{"compound": "Ca (111) bonded to LaB6 (111)", "method": "r²SCAN+rVV10", "work of separation [J/m²]": 1.54, "work of adhesion (at most twice the metal's surface energy) [J/m²]": 1.12, "contact angle [degrees]": 0, "spacing [Å]": 2.23}
{"compound": "Sn(100) on Sr-ended SrZrO3(010) (orthorhombic perovskite structure)", "method": "r²SCAN+rVV10", "remark": "this method failed a lab check: a work of adhesion's change between two substrates", "work of separation [J/m²]": 0.64, "work of adhesion (at most twice the metal's surface energy) [J/m²]": 0.64, "contact angle [degrees]": 85}
{"compound": "ZrGe2 (021)/ZrOS (110) interface", "method": "r²SCAN+rVV10", "remark": "this method failed a lab check: work of separation", "work of separation [J/m²]": 0.90}
{"compound": "AlNbO4 (110)/PbSe (110) interface", "method": "r²SCAN+rVV10", "work of separation [J/m²]": 0.86, "shortest distance across [Å]": 2.35, "interface dipole [eV]": 0.51}
{"compound": "SnS (100)/AgAlSe2 (103) interface", "method": "r²SCAN+rVV10", "work of separation [J/m²]": 0.33, "shortest distance across [Å]": 2.67, "interface dipole [eV]": -0.68}
{"compound": "Rh (001) bonded to Hf-ended SrHfO3 (010)", "method": "r²SCAN+rVV10", "remark": "this method failed a lab check: a work of adhesion's change between two substrates", "work of separation [J/m²]": 1.76, "work of adhesion (at most twice the metal's surface energy) [J/m²]": 1.76, "contact angle [degrees]": 115}
{"compound": "NbB (111)/GeSb2Te4 (0001) interface", "method": "r²SCAN+rVV10", "remark": "this method failed a lab check: work of separation", "work of separation [J/m²]": 1.47}
{"compound": "Mo (110) bonded to CoSi (110)", "method": "r²SCAN+rVV10", "work of separation [J/m²]": 4.24, "work of adhesion (at most twice the metal's surface energy) [J/m²]": 4.24, "contact angle [degrees]": 75, "spacing [Å]": 1.78}